{"compound": "LaIrIn₂Bi", "space_group": "P4/mmm", "method": "r2SCAN+rVV10", "mean Bader basin volume (La) [Å³]": 23.7, "mean Bader basin volume (Ir) [Å³]": 25.4, "mean Bader basin volume (In) [Å³]": 24.5, "mean Bader basin volume (Bi) [Å³]": 45.3}
{"compound": "YPd4In2Al", "space_group": "R-3m", "method": "r²SCAN", "mean Bader basin volume (Y) [Å³]": 14.5, "mean Bader basin volume (Pd) [Å³]": 21.0, "mean Bader basin volume (In) [Å³]": 17.8, "mean Bader basin volume (Al) [Å³]": 8.2}
{"compound": "CdMoTeO₆", "space_group": "P-42₁m", "method": "r2SCAN+rVV10", "mean Bader basin volume (Cd) [Å³]": 14.0, "mean Bader basin volume (Mo) [Å³]": 10.2, "mean Bader basin volume (Te) [Å³]": 15.5, "mean Bader basin volume (O) [Å³]": 14.1}
{"compound": "La3Se2S", "space_group": "Immm", "method": "r2SCAN+rVV10", "mean Bader basin volume (La) [Å³]": 23.2, "mean Bader basin volume (Se) [Å³]": 32.2, "mean Bader basin volume (S) [Å³]": 28.8}